Relaxed structures from a DFT study of these cases:
- a 2-atom Fe cluster on bare rutile TiO2(110)
- a single Fe adatom on bare rutile TiO2(110)
- a 3-atom Fe cluster on bare rutile TiO2(110)
- a 4-atom Fe cluster on bare rutile TiO2(110)
- a 5-atom Fe cluster on bare rutile TiO2(110)
- a 6-atom Fe cluster on bare rutile TiO2(110)

They can include metastable forms and reference structures, such as a clean host or a free molecule. Learned potentials proposed many of the starting structures, and made any amorphous part.

A slab (Fe4H12O78Ti36, net moment 10 μB), relaxed in r2SCAN+rVV10 with the first 54 atoms held:
130
Lattice="10.9719 0 0 3.3121 10.4601 0 0 0 28.6" pbc="T T F"
H 0.693 0.504 2
H 3.074 2.247 2
H 5.455 3.991 2
H 7.836 5.734 2
H 10.216 7.477 2
H 12.597 9.221 2
H 6.2 1.511 2.433
O 2.484 1.582 2.391
O 4.865 3.325 2.391
H 8.581 3.255 2.433
H 10.962 4.998 2.433
O 7.245 5.068 2.391
H 2.371 6.741 2.433
O 9.626 6.812 2.391
H 4.751 8.485 2.433
O 12.007 8.555 2.391
H 7.132 10.228 2.433
O 3.415 10.298 2.391
O 6.676 0.872 3.001
O 9.057 2.615 3.001
O 11.438 4.358 3.001
O 2.846 6.102 3.001
O 5.227 7.845 3.001
O 7.608 9.588 3.001
Ti 0 0 4.27
Ti 5.486 0 4.27
O 9.032 0.152 4.27
O 4.321 1.591 4.27
Ti 2.381 1.743 4.27
Ti 7.867 1.743 4.27
O 11.413 1.895 4.27
O 6.701 3.335 4.27
Ti 4.761 3.487 4.27
Ti 10.247 3.487 4.27
O 2.821 3.639 4.27
O 9.082 5.078 4.27
Ti 1.656 5.23 4.27
Ti 7.142 5.23 4.27
O 5.202 5.382 4.27
O 11.463 6.822 4.27
Ti 4.037 6.973 4.27
Ti 9.523 6.973 4.27
O 7.583 7.125 4.27
O 2.871 8.565 4.27
Ti 6.417 8.717 4.27
Ti 11.903 8.717 4.27
O 9.964 8.869 4.27
O 5.252 10.308 4.27
O 6.676 0.872 5.538
O 9.057 2.615 5.538
O 11.438 4.358 5.538
O 2.846 6.102 5.538
O 5.227 7.845 5.538
O 7.608 9.588 5.538
O 10.972 0.012 6.302
O 2.385 1.749 6.31
O 4.77 3.497 6.31
O 7.146 5.246 6.302
O 9.536 6.993 6.288
O 11.897 8.723 6.289
Ti 1.173 0.866 7.451
O 4.73 1.045 7.53
Ti 3.579 2.621 7.464
O 7.116 2.784 7.528
Ti 5.976 4.39 7.453
O 9.506 4.513 7.524
Ti 8.396 6.135 7.458
O 11.889 6.249 7.541
O 3.292 7.997 7.524
Ti 13.052 9.559 7.46
O 5.662 9.754 7.529
O 8.626 0.725 7.599
Ti 6.676 0.889 7.584
O 11.002 2.447 7.587
O 2.421 4.196 7.561
Ti 11.441 4.355 7.606
O 4.81 5.948 7.587
Ti 2.853 6.11 7.604
O 7.17 7.693 7.599
Ti 10.732 7.838 7.57
O 9.55 9.445 7.593
Ti 7.604 9.586 7.588
Ti 9.046 2.632 7.68
Ti 5.219 7.868 7.679
O 9.542 6.92 8.797
O 11.964 8.692 8.798
O 2.39 1.753 8.87
O 4.763 3.492 8.871
O 7.178 5.167 8.862
O 3.374 10.419 8.861
O 6.62 1.01 9.531
O 11.435 4.367 9.543
O 2.848 6.113 9.542
O 7.506 9.69 9.533
O 9.014 2.728 9.583
O 5.141 7.926 9.584
Ti 2.345 1.797 10.645
Ti 4.734 3.549 10.646
Ti 7.151 5.192 10.639
O 9.915 8.952 10.577
Ti 3.359 10.45 10.638
Ti 5.394 0.147 10.733
Ti 9.351 7.123 10.683
Ti 11.83 8.928 10.686
O 9.122 0.266 10.824
Ti 1.662 5.241 10.803
O 7.458 7.084 10.82
O 11.421 6.888 10.877
O 4.266 1.679 11.05
O 11.431 1.903 10.988
Ti 10.204 3.467 11.002
O 2.821 3.652 10.992
O 5.202 5.377 10.988
Ti 4.084 7.025 11.003
Ti 7.832 1.76 11.051
O 6.612 3.359 11.062
O 2.83 8.684 11.149
Ti 6.429 8.769 11.052
O 5.269 10.41 11.063
O 8.993 5.166 11.155
O 6.753 0.629 12.063
O 9.037 2.625 12.12
O 11.368 4.494 12.096
O 2.746 6.221 12.096
O 5.237 7.877 12.121
O 7.831 9.448 12.065
Fe 10.452 6.171 12.635
Fe 12.384 7.585 12.642
Fe 9.877 8.989 12.607
Fe 10.791 7.728 14.325

A slab (Fe4H12O78Ti36, net moment 10.9 μB), relaxed in r2SCAN+rVV10 with the first 54 atoms held:
130
Lattice="10.9719 0 0 3.3121 10.4601 0 0 0 28.6" pbc="T T F"
H 0.693 0.504 2
H 3.074 2.247 2
H 5.455 3.991 2
H 7.836 5.734 2
H 10.216 7.477 2
H 12.597 9.221 2
H 6.2 1.511 2.433
O 2.484 1.582 2.391
O 4.865 3.325 2.391
H 8.581 3.255 2.433
H 10.962 4.998 2.433
O 7.245 5.068 2.391
H 2.371 6.741 2.433
O 9.626 6.812 2.391
H 4.751 8.485 2.433
O 12.007 8.555 2.391
H 7.132 10.228 2.433
O 3.415 10.298 2.391
O 6.676 0.872 3.001
O 9.057 2.615 3.001
O 11.438 4.358 3.001
O 2.846 6.102 3.001
O 5.227 7.845 3.001
O 7.608 9.588 3.001
Ti 0 0 4.27
Ti 5.486 0 4.27
O 9.032 0.152 4.27
O 4.321 1.591 4.27
Ti 2.381 1.743 4.27
Ti 7.867 1.743 4.27
O 11.413 1.895 4.27
O 6.701 3.335 4.27
Ti 4.761 3.487 4.27
Ti 10.247 3.487 4.27
O 2.821 3.639 4.27
O 9.082 5.078 4.27
Ti 1.656 5.23 4.27
Ti 7.142 5.23 4.27
O 5.202 5.382 4.27
O 11.463 6.822 4.27
Ti 4.037 6.973 4.27
Ti 9.523 6.973 4.27
O 7.583 7.125 4.27
O 2.871 8.565 4.27
Ti 6.417 8.717 4.27
Ti 11.903 8.717 4.27
O 9.964 8.869 4.27
O 5.252 10.308 4.27
O 6.676 0.872 5.538
O 9.057 2.615 5.538
O 11.438 4.358 5.538
O 2.846 6.102 5.538
O 5.227 7.845 5.538
O 7.608 9.588 5.538
O 2.403 1.731 6.308
O 4.781 3.481 6.291
O 7.164 5.219 6.283
O 9.543 6.956 6.292
O 11.921 8.706 6.309
O 3.332 10.448 6.312
O 8.64 0.686 7.541
Ti 1.231 0.865 7.453
O 11.025 2.439 7.537
Ti 3.619 2.66 7.463
Ti 6.022 4.341 7.513
Ti 8.303 6.098 7.517
Ti 10.7 7.785 7.464
O 9.559 9.411 7.546
Ti 13.094 9.572 7.453
Ti 6.695 0.834 7.608
O 4.754 1.031 7.557
Ti 9.097 2.612 7.57
O 7.125 2.748 7.579
O 2.424 4.186 7.56
O 9.506 4.497 7.571
O 4.807 5.944 7.559
O 11.889 6.255 7.573
O 7.188 7.694 7.567
Ti 5.222 7.821 7.577
O 3.288 8.002 7.552
Ti 7.619 9.609 7.589
O 5.672 9.755 7.552
Ti 11.446 4.353 7.666
Ti 2.867 6.089 7.672
O 4.749 3.476 8.822
O 7.157 5.223 8.766
O 9.565 6.974 8.824
O 2.379 1.73 8.864
O 11.933 8.72 8.866
O 3.327 10.455 8.871
O 9.146 2.537 9.53
O 5.174 7.893 9.535
O 6.718 0.764 9.572
O 11.461 4.321 9.566
O 2.856 6.109 9.568
O 7.603 9.672 9.563
Ti 2.372 1.739 10.642
O 6.698 3.276 10.616
O 7.621 7.163 10.617
Ti 11.949 8.704 10.643
Ti 3.331 10.452 10.647
Ti 7.936 1.679 10.727
Ti 4.733 3.421 10.67
Ti 7.16 5.22 10.706
Ti 9.587 7.021 10.674
Ti 6.41 8.779 10.716
O 9.178 5.146 10.926
O 5.143 5.293 10.927
O 9.09 0.128 11.025
O 4.249 1.562 11.02
Ti 10.32 3.474 10.978
O 2.813 3.566 10.98
Ti 1.685 5.228 11.032
O 11.51 6.874 10.975
Ti 4.022 6.982 10.985
O 10.073 8.878 11.029
O 5.232 10.312 11.017
O 11.432 1.832 11.059
O 2.89 8.609 11.054
Ti 8.826 10.457 11.112
O 6.614 1.1 12.123
O 8.882 2.851 12.098
O 11.424 4.374 12.115
O 2.901 6.071 12.118
O 5.438 7.584 12.107
O 7.701 9.343 12.112
Fe 6.798 3.177 12.592
Fe 7.52 7.262 12.591
Fe 8.44 4.968 12.789
Fe 5.879 5.47 12.79

A slab (Fe4H12O78Ti36, net moment 10.5 μB), relaxed in r2SCAN+rVV10 with the first 54 atoms held:
130
Lattice="10.9719 0 0 3.3121 10.4601 0 0 0 28.6" pbc="T T F"
H 0.693 0.504 2
H 3.074 2.247 2
H 5.455 3.991 2
H 7.836 5.734 2
H 10.216 7.477 2
H 12.597 9.221 2
H 6.2 1.511 2.433
O 2.484 1.582 2.391
O 4.865 3.325 2.391
H 8.581 3.255 2.433
H 10.962 4.998 2.433
O 7.245 5.068 2.391
H 2.371 6.741 2.433
O 9.626 6.812 2.391
H 4.751 8.485 2.433
O 12.007 8.555 2.391
H 7.132 10.228 2.433
O 3.415 10.298 2.391
O 6.676 0.872 3.001
O 9.057 2.615 3.001
O 11.438 4.358 3.001
O 2.846 6.102 3.001
O 5.227 7.845 3.001
O 7.608 9.588 3.001
Ti 0 0 4.27
Ti 5.486 0 4.27
O 9.032 0.152 4.27
O 4.321 1.591 4.27
Ti 2.381 1.743 4.27
Ti 7.867 1.743 4.27
O 11.413 1.895 4.27
O 6.701 3.335 4.27
Ti 4.761 3.487 4.27
Ti 10.247 3.487 4.27
O 2.821 3.639 4.27
O 9.082 5.078 4.27
Ti 1.656 5.23 4.27
Ti 7.142 5.23 4.27
O 5.202 5.382 4.27
O 11.463 6.822 4.27
Ti 4.037 6.973 4.27
Ti 9.523 6.973 4.27
O 7.583 7.125 4.27
O 2.871 8.565 4.27
Ti 6.417 8.717 4.27
Ti 11.903 8.717 4.27
O 9.964 8.869 4.27
O 5.252 10.308 4.27
O 6.676 0.872 5.538
O 9.057 2.615 5.538
O 11.438 4.358 5.538
O 2.846 6.102 5.538
O 5.227 7.845 5.538
O 7.608 9.588 5.538
O 2.4 1.729 6.306
O 4.781 3.475 6.309
O 7.162 5.221 6.307
O 9.548 6.96 6.29
O 11.924 8.706 6.282
O 3.328 10.451 6.29
Ti 1.153 0.845 7.463
Ti 3.574 2.597 7.454
O 7.121 2.776 7.549
O 2.431 4.179 7.536
Ti 5.983 4.361 7.454
O 4.819 5.925 7.539
Ti 8.407 6.11 7.461
O 7.198 7.683 7.544
Ti 10.752 7.871 7.516
Ti 13.091 9.548 7.515
O 8.627 0.705 7.558
Ti 6.696 0.877 7.574
O 4.733 1.03 7.551
O 11.02 2.447 7.559
O 9.505 4.509 7.571
Ti 2.853 6.081 7.573
O 11.897 6.25 7.57
Ti 5.26 7.829 7.591
O 3.313 7.991 7.578
O 9.551 9.425 7.566
Ti 7.604 9.584 7.585
O 5.666 9.732 7.556
Ti 9.073 2.601 7.669
Ti 11.45 4.351 7.666
O 0.029 0.019 8.822
O 9.522 6.943 8.821
O 11.918 8.711 8.765
O 2.409 1.748 8.864
O 4.775 3.48 8.87
O 7.142 5.213 8.865
O 6.657 0.945 9.532
O 2.902 6.002 9.53
O 9.056 2.615 9.566
O 11.476 4.331 9.566
O 5.328 7.78 9.569
O 7.54 9.626 9.567
Ti 2.404 1.757 10.642
Ti 4.777 3.476 10.647
Ti 7.152 5.195 10.642
O 2.941 8.559 10.612
O 9.927 8.852 10.614
Ti 0.083 0.017 10.672
Ti 5.448 0.036 10.71
Ti 4.101 6.909 10.714
Ti 9.473 6.935 10.672
Ti 11.92 8.706 10.707
O 9.148 0.192 10.924
O 11.38 6.759 10.921
O 4.336 1.621 11.018
Ti 7.882 1.774 10.983
O 11.498 1.891 10.979
Ti 10.261 3.473 11.029
O 9.029 5.059 10.973
Ti 1.667 5.17 10.98
O 5.22 5.329 11.023
O 7.552 7.032 11.029
O 5.316 10.377 11.022
O 6.666 3.341 11.052
O 2.89 3.61 11.058
Ti 6.431 8.704 11.115
O 6.877 0.601 12.104
O 9.084 2.565 12.115
O 11.44 4.387 12.114
O 2.679 6.351 12.101
O 5.039 7.98 12.118
O 7.827 9.432 12.116
Fe 3.003 8.434 12.587
Fe 9.863 8.977 12.587
Fe 11.775 7.407 12.783
Fe 12.065 10.002 12.786

A slab (Fe4H12O78Ti36, net moment 10.3 μB), relaxed in r2SCAN+rVV10 with the first 54 atoms held:
130
Lattice="10.9719 0 0 3.3121 10.4601 0 0 0 28.6" pbc="T T F"
H 0.693 0.504 2
H 3.074 2.247 2
H 5.455 3.991 2
H 7.836 5.734 2
H 10.216 7.477 2
H 12.597 9.221 2
H 6.2 1.511 2.433
O 2.484 1.582 2.391
O 4.865 3.325 2.391
H 8.581 3.255 2.433
H 10.962 4.998 2.433
O 7.245 5.068 2.391
H 2.371 6.741 2.433
O 9.626 6.812 2.391
H 4.751 8.485 2.433
O 12.007 8.555 2.391
H 7.132 10.228 2.433
O 3.415 10.298 2.391
O 6.676 0.872 3.001
O 9.057 2.615 3.001
O 11.438 4.358 3.001
O 2.846 6.102 3.001
O 5.227 7.845 3.001
O 7.608 9.588 3.001
Ti 0 0 4.27
Ti 5.486 0 4.27
O 9.032 0.152 4.27
O 4.321 1.591 4.27
Ti 2.381 1.743 4.27
Ti 7.867 1.743 4.27
O 11.413 1.895 4.27
O 6.701 3.335 4.27
Ti 4.761 3.487 4.27
Ti 10.247 3.487 4.27
O 2.821 3.639 4.27
O 9.082 5.078 4.27
Ti 1.656 5.23 4.27
Ti 7.142 5.23 4.27
O 5.202 5.382 4.27
O 11.463 6.822 4.27
Ti 4.037 6.973 4.27
Ti 9.523 6.973 4.27
O 7.583 7.125 4.27
O 2.871 8.565 4.27
Ti 6.417 8.717 4.27
Ti 11.903 8.717 4.27
O 9.964 8.869 4.27
O 5.252 10.308 4.27
O 6.676 0.872 5.538
O 9.057 2.615 5.538
O 11.438 4.358 5.538
O 2.846 6.102 5.538
O 5.227 7.845 5.538
O 7.608 9.588 5.538
O 10.973 0.014 6.303
O 2.384 1.75 6.31
O 4.769 3.497 6.31
O 7.143 5.245 6.303
O 9.537 6.992 6.288
O 11.898 8.722 6.289
Ti 1.17 0.863 7.451
O 4.726 1.05 7.533
Ti 3.579 2.621 7.462
O 7.113 2.788 7.526
Ti 5.979 4.391 7.452
O 9.503 4.517 7.525
Ti 8.398 6.137 7.462
O 11.887 6.253 7.54
O 3.289 8.001 7.526
Ti 13.051 9.556 7.463
O 5.659 9.758 7.527
O 8.628 0.72 7.595
Ti 6.678 0.888 7.581
O 11.005 2.444 7.585
O 2.425 4.191 7.555
Ti 11.44 4.354 7.603
O 4.812 5.944 7.584
Ti 2.855 6.11 7.601
O 7.174 7.689 7.596
Ti 10.731 7.839 7.568
O 9.552 9.441 7.594
Ti 7.604 9.587 7.584
Ti 9.047 2.631 7.677
Ti 5.221 7.866 7.677
O 9.541 6.922 8.796
O 11.961 8.693 8.796
O 2.39 1.752 8.868
O 4.764 3.491 8.868
O 7.173 5.172 8.858
O 3.371 10.424 8.858
O 6.623 1.004 9.526
O 11.436 4.366 9.538
O 2.849 6.112 9.538
O 7.51 9.686 9.527
O 9.017 2.717 9.579
O 5.15 7.921 9.579
Ti 2.346 1.797 10.643
Ti 4.734 3.546 10.644
Ti 7.147 5.19 10.637
O 9.918 8.948 10.581
Ti 3.36 10.453 10.637
Ti 5.395 0.144 10.73
Ti 9.354 7.116 10.686
Ti 11.834 8.925 10.689
O 9.123 0.262 10.833
Ti 1.661 5.24 10.8
O 7.461 7.081 10.83
O 11.424 6.885 10.874
O 4.268 1.677 11.044
Ti 7.832 1.76 11.046
O 11.431 1.903 10.986
Ti 10.204 3.466 11
O 2.821 3.652 10.993
O 5.202 5.377 10.987
Ti 4.085 7.022 11
Ti 6.428 8.767 11.047
O 6.613 3.359 11.063
O 8.996 5.161 11.139
O 2.833 8.68 11.133
O 5.269 10.408 11.063
O 6.752 0.63 12.059
O 9.037 2.625 12.116
O 11.367 4.492 12.094
O 2.749 6.22 12.094
O 5.237 7.877 12.117
O 7.83 9.449 12.061
Fe 10.459 6.169 12.639
Fe 12.387 7.579 12.646
Fe 9.879 8.987 12.608
Fe 10.793 7.729 14.325

A slab (Fe4H12O78Ti36, net moment 10.9 μB), relaxed in r2SCAN+rVV10 with the first 54 atoms held:
130
Lattice="10.9719 0 0 3.3121 10.4601 0 0 0 28.6" pbc="T T F"
H 0.693 0.504 2
H 3.074 2.247 2
H 5.455 3.991 2
H 7.836 5.734 2
H 10.216 7.477 2
H 12.597 9.221 2
H 6.2 1.511 2.433
O 2.484 1.582 2.391
O 4.865 3.325 2.391
H 8.581 3.255 2.433
H 10.962 4.998 2.433
O 7.245 5.068 2.391
H 2.371 6.741 2.433
O 9.626 6.812 2.391
H 4.751 8.485 2.433
O 12.007 8.555 2.391
H 7.132 10.228 2.433
O 3.415 10.298 2.391
O 6.676 0.872 3.001
O 9.057 2.615 3.001
O 11.438 4.358 3.001
O 2.846 6.102 3.001
O 5.227 7.845 3.001
O 7.608 9.588 3.001
Ti 0 0 4.27
Ti 5.486 0 4.27
O 9.032 0.152 4.27
O 4.321 1.591 4.27
Ti 2.381 1.743 4.27
Ti 7.867 1.743 4.27
O 11.413 1.895 4.27
O 6.701 3.335 4.27
Ti 4.761 3.487 4.27
Ti 10.247 3.487 4.27
O 2.821 3.639 4.27
O 9.082 5.078 4.27
Ti 1.656 5.23 4.27
Ti 7.142 5.23 4.27
O 5.202 5.382 4.27
O 11.463 6.822 4.27
Ti 4.037 6.973 4.27
Ti 9.523 6.973 4.27
O 7.583 7.125 4.27
O 2.871 8.565 4.27
Ti 6.417 8.717 4.27
Ti 11.903 8.717 4.27
O 9.964 8.869 4.27
O 5.252 10.308 4.27
O 6.676 0.872 5.538
O 9.057 2.615 5.538
O 11.438 4.358 5.538
O 2.846 6.102 5.538
O 5.227 7.845 5.538
O 7.608 9.588 5.538
O 2.378 1.722 6.303
O 4.781 3.47 6.3
O 7.164 5.217 6.308
O 9.545 6.958 6.303
O 11.933 8.708 6.299
O 3.346 10.457 6.309
Ti 3.533 2.586 7.441
Ti 10.772 7.846 7.431
Ti 5.967 4.316 7.452
O 4.81 5.923 7.527
Ti 8.35 6.106 7.461
O 7.199 7.665 7.531
Ti 5.235 7.813 7.548
O 9.578 9.416 7.533
Ti 13.162 9.62 7.515
O 8.628 0.7 7.551
Ti 1.178 0.838 7.578
Ti 6.693 0.845 7.598
O 4.741 1.02 7.55
O 11.017 2.45 7.581
Ti 9.079 2.614 7.632
O 7.114 2.775 7.558
O 2.427 4.189 7.56
O 9.499 4.518 7.564
O 11.886 6.263 7.572
O 3.302 7.994 7.56
Ti 7.625 9.595 7.572
O 5.685 9.735 7.582
Ti 11.444 4.354 7.671
Ti 2.865 6.088 7.651
O 2.432 1.755 8.832
O 11.903 8.703 8.836
O 14.272 10.44 8.842
O 4.781 3.501 8.851
O 7.154 5.228 8.86
O 9.531 6.964 8.861
O 6.667 0.874 9.542
O 9.046 2.63 9.542
O 5.268 7.753 9.509
O 7.687 9.538 9.531
O 11.435 4.375 9.565
O 2.882 6.099 9.56
Ti 4.765 3.507 10.627
Ti 7.166 5.226 10.637
Ti 9.546 6.95 10.638
Ti 11.885 8.702 10.617
Ti 2.437 1.775 10.669
Ti 6.474 8.636 10.655
O 5.344 10.332 10.711
Ti 0.06 0.058 10.837
Ti 7.775 1.774 10.823
O 8.969 0.095 10.935
O 11.539 1.946 10.902
O 4.366 1.668 10.966
O 6.698 3.383 10.991
Ti 10.279 3.483 10.997
O 2.894 3.643 10.977
O 9.052 5.092 11.021
Ti 12.621 5.226 11.024
O 5.27 5.365 11.036
O 11.425 6.834 10.979
Ti 4.025 6.903 10.965
O 7.609 7.082 10.993
O 2.768 8.513 11.002
O 9.962 8.799 11.014
Ti 8.819 10.448 11.064
O 6.729 0.86 12.082
O 9.141 2.44 12.103
O 11.444 4.342 12.105
O 2.859 6.108 12.109
O 5.103 8.068 12.08
O 7.521 9.66 12.115
Fe 5.685 9.989 12.693
Fe 9.574 0.646 12.774
Fe 3.468 9.145 12.817
Fe 0.664 0.583 13.968

A slab (Fe4H12O78Ti36, net moment 10.8 μB), relaxed in PBEsol with the first 54 atoms held:
130
Lattice="10.9719 0 0 3.3121 10.4601 0 0 0 28.6" pbc="T T F"
H 0.693 0.504 2
H 3.074 2.247 2
H 5.455 3.991 2
H 7.836 5.734 2
H 10.216 7.477 2
H 12.597 9.221 2
H 6.2 1.511 2.433
O 2.484 1.582 2.391
O 4.865 3.325 2.391
H 8.581 3.255 2.433
H 10.962 4.998 2.433
O 7.245 5.068 2.391
H 2.371 6.741 2.433
O 9.626 6.812 2.391
H 4.751 8.485 2.433
O 12.007 8.555 2.391
H 7.132 10.228 2.433
O 3.415 10.298 2.391
O 6.676 0.872 3.001
O 9.057 2.615 3.001
O 11.438 4.358 3.001
O 2.846 6.102 3.001
O 5.227 7.845 3.001
O 7.608 9.588 3.001
Ti 0 0 4.27
Ti 5.486 0 4.27
O 9.032 0.152 4.27
O 4.321 1.591 4.27
Ti 2.381 1.743 4.27
Ti 7.867 1.743 4.27
O 11.413 1.895 4.27
O 6.701 3.335 4.27
Ti 4.761 3.487 4.27
Ti 10.247 3.487 4.27
O 2.821 3.639 4.27
O 9.082 5.078 4.27
Ti 1.656 5.23 4.27
Ti 7.142 5.23 4.27
O 5.202 5.382 4.27
O 11.463 6.822 4.27
Ti 4.037 6.973 4.27
Ti 9.523 6.973 4.27
O 7.583 7.125 4.27
O 2.871 8.565 4.27
Ti 6.417 8.717 4.27
Ti 11.903 8.717 4.27
O 9.964 8.869 4.27
O 5.252 10.308 4.27
O 6.676 0.872 5.538
O 9.057 2.615 5.538
O 11.438 4.358 5.538
O 2.846 6.102 5.538
O 5.227 7.845 5.538
O 7.608 9.588 5.538
O 2.401 1.728 6.312
O 4.782 3.475 6.315
O 7.163 5.221 6.312
O 9.55 6.959 6.296
O 11.926 8.704 6.287
O 3.329 10.45 6.297
Ti 1.156 0.844 7.463
Ti 3.579 2.591 7.454
O 7.123 2.776 7.549
O 2.43 4.179 7.539
Ti 5.993 4.351 7.454
O 4.82 5.924 7.541
Ti 8.412 6.104 7.463
O 7.201 7.683 7.548
Ti 10.756 7.869 7.512
Ti 13.1 9.536 7.514
O 8.628 0.705 7.559
Ti 6.701 0.868 7.586
O 4.733 1.031 7.55
O 11.022 2.447 7.564
O 9.504 4.508 7.573
Ti 2.86 6.072 7.585
O 11.897 6.251 7.572
Ti 5.266 7.821 7.603
O 3.315 7.993 7.58
O 9.551 9.422 7.568
Ti 7.601 9.585 7.599
O 5.665 9.731 7.556
Ti 9.078 2.594 7.672
Ti 11.452 4.354 7.672
O 0.03 0.023 8.829
O 9.522 6.94 8.829
O 11.918 8.712 8.767
O 2.409 1.752 8.866
O 4.776 3.481 8.871
O 7.143 5.211 8.865
O 6.659 0.946 9.527
O 2.902 6 9.527
O 9.056 2.608 9.563
O 11.477 4.337 9.563
O 5.338 7.776 9.564
O 7.536 9.627 9.563
Ti 2.396 1.769 10.642
Ti 4.778 3.477 10.647
Ti 7.16 5.185 10.642
O 2.932 8.556 10.595
O 9.937 8.855 10.598
Ti 0.099 0.002 10.669
Ti 5.443 0.049 10.737
Ti 4.111 6.9 10.739
Ti 9.459 6.95 10.669
Ti 11.921 8.706 10.703
O 9.159 0.188 10.948
O 11.371 6.763 10.943
O 4.332 1.624 11.027
Ti 7.881 1.773 10.986
O 11.492 1.884 10.98
Ti 10.263 3.475 11.024
O 9.037 5.066 10.973
Ti 1.674 5.176 10.985
O 5.226 5.327 11.032
O 7.551 7.03 11.031
O 5.319 10.382 11.027
O 6.667 3.338 11.059
O 2.89 3.613 11.065
Ti 6.434 8.705 11.097
O 6.863 0.6 12.09
O 9.081 2.577 12.107
O 11.445 4.376 12.107
O 2.692 6.351 12.089
O 5.025 7.996 12.1
O 7.843 9.418 12.099
Fe 2.946 8.414 12.541
Fe 9.925 8.996 12.542
Fe 11.74 7.436 12.758
Fe 12.103 9.973 12.76

A slab (Fe4H12O78Ti36, net moment 10.8 μB), relaxed in rev-vdW-DF2 with the first 54 atoms held:
130
Lattice="10.9719 0 0 3.3121 10.4601 0 0 0 28.6" pbc="T T F"
H 0.693 0.504 2
H 3.074 2.247 2
H 5.455 3.991 2
H 7.836 5.734 2
H 10.216 7.477 2
H 12.597 9.221 2
H 6.2 1.511 2.433
O 2.484 1.582 2.391
O 4.865 3.325 2.391
H 8.581 3.255 2.433
H 10.962 4.998 2.433
O 7.245 5.068 2.391
H 2.371 6.741 2.433
O 9.626 6.812 2.391
H 4.751 8.485 2.433
O 12.007 8.555 2.391
H 7.132 10.228 2.433
O 3.415 10.298 2.391
O 6.676 0.872 3.001
O 9.057 2.615 3.001
O 11.438 4.358 3.001
O 2.846 6.102 3.001
O 5.227 7.845 3.001
O 7.608 9.588 3.001
Ti 0 0 4.27
Ti 5.486 0 4.27
O 9.032 0.152 4.27
O 4.321 1.591 4.27
Ti 2.381 1.743 4.27
Ti 7.867 1.743 4.27
O 11.413 1.895 4.27
O 6.701 3.335 4.27
Ti 4.761 3.487 4.27
Ti 10.247 3.487 4.27
O 2.821 3.639 4.27
O 9.082 5.078 4.27
Ti 1.656 5.23 4.27
Ti 7.142 5.23 4.27
O 5.202 5.382 4.27
O 11.463 6.822 4.27
Ti 4.037 6.973 4.27
Ti 9.523 6.973 4.27
O 7.583 7.125 4.27
O 2.871 8.565 4.27
Ti 6.417 8.717 4.27
Ti 11.903 8.717 4.27
O 9.964 8.869 4.27
O 5.252 10.308 4.27
O 6.676 0.872 5.538
O 9.057 2.615 5.538
O 11.438 4.358 5.538
O 2.846 6.102 5.538
O 5.227 7.845 5.538
O 7.608 9.588 5.538
O 2.402 1.727 6.321
O 4.784 3.472 6.324
O 7.166 5.217 6.321
O 9.554 6.959 6.309
O 11.926 8.703 6.303
O 3.327 10.446 6.309
Ti 1.153 0.853 7.478
Ti 3.57 2.606 7.477
Ti 5.982 4.365 7.477
Ti 8.402 6.113 7.477
Ti 10.751 7.879 7.541
Ti 13.084 9.551 7.54
O 8.631 0.701 7.579
Ti 6.691 0.88 7.604
O 4.734 1.03 7.573
O 11.023 2.444 7.584
O 7.123 2.774 7.575
O 2.432 4.178 7.558
O 9.504 4.507 7.6
O 4.82 5.921 7.557
Ti 2.852 6.086 7.603
O 11.896 6.25 7.595
O 7.202 7.677 7.565
Ti 5.259 7.831 7.634
O 3.313 7.993 7.601
O 9.555 9.419 7.586
Ti 7.601 9.589 7.628
O 5.666 9.733 7.58
Ti 9.072 2.602 7.716
Ti 11.447 4.356 7.714
O 11.92 8.71 8.816
O 0.031 0.019 8.865
O 2.41 1.749 8.898
O 4.777 3.479 8.904
O 7.143 5.21 8.898
O 9.523 6.94 8.864
O 6.66 0.936 9.564
O 9.06 2.607 9.606
O 11.476 4.334 9.606
O 2.903 6.005 9.562
O 5.326 7.777 9.597
O 7.549 9.622 9.597
Ti 0.095 0.006 10.705
Ti 2.401 1.761 10.683
Ti 4.779 3.474 10.69
Ti 7.157 5.186 10.683
Ti 9.466 6.94 10.706
O 2.935 8.553 10.678
O 9.938 8.852 10.681
Ti 5.449 0.044 10.781
Ti 4.106 6.897 10.783
Ti 11.923 8.703 10.771
O 9.155 0.183 11.012
Ti 7.877 1.766 11.046
O 11.492 1.884 11.033
O 9.04 5.06 11.025
Ti 1.679 5.175 11.043
O 11.379 6.762 11.006
O 4.333 1.619 11.075
O 6.67 3.333 11.102
Ti 10.264 3.471 11.094
O 2.89 3.612 11.109
O 5.227 5.326 11.081
O 7.555 7.033 11.073
O 5.318 10.372 11.067
Ti 6.435 8.701 11.165
O 2.717 6.326 12.148
O 6.842 0.619 12.15
O 9.08 2.57 12.182
O 11.448 4.377 12.181
O 5.043 7.978 12.171
O 7.827 9.429 12.17
Fe 2.957 8.415 12.655
Fe 9.916 8.988 12.655
Fe 11.735 7.425 12.867
Fe 12.111 9.976 12.869
